DFT results

According to SevenNet-l3i5 (machine-learned potential), a neutral missing Ca atom (v$_\text{Ca}$) in As$_{2}$BaCa$_{2}$O$_{8}$ (R-3) (26-atom cell, from the pure elements) has a formation energy E$_{f}$ of 9.33 eV.